Simulation summary

At the r2SCAN level, hydrogen interstitial (H_i) in amorphous In₂O₃ (remark: a learned potential made the glass; the activation energy is too high, to judge by measurements) shows a σEm,LR over samples, from the deepest site, q = +1 of 0.07 eV.